Computed values

[HSE] Sc2Al3SiGe (P-1), P-1 order with 100% unlike pairs: density of states within about 0.4 eV of the Fermi level = 0.249 states/eV per atom
[vdW-DF3-opt2] Sr6Ca6SnSi5 (P-6), -1.5% biaxial strain in the (0001) plane: energy relative to the unstrained cell = 3.347 meV/atom, mean in-plane stress, positive in tension = -1.197 GPa